DFT results

PBEsol on r²SCAN+rVV10 geometries gives a free-standing (101) film of 5 cation layers cut from tetragonal (P42/nmc) Hf0.5Zr0.5O2 (indexed on a 3.6 × 3.6 × 5.2 Å cell, Hf and Zr in alternate planes, with 6 H2O taken up on each face per 45 Å² cell) (remark: not checked against measurements) a total energy referenced to the bulk monoclinic (P21/c) crystal and isolated H2O molecules at T = 0 K of -150.4 meV per cation and a bulk energy difference ΔE, parent phase minus monoclinic (P21/c) phase of 106.6 meV per cation. r²SCAN+rVV10 predicts that a freestanding (111)-oriented monoclinic HfO2 (P21/c) thin film with a thickness of 5 cation layers (3 H2O adsorbed on each surface per 49 Å² cell) (remark: not checked against measurements) has a total energy referenced to the bulk monoclinic (P21/c) crystal and isolated H2O molecules at T = 0 K of 38.4 meV per cation.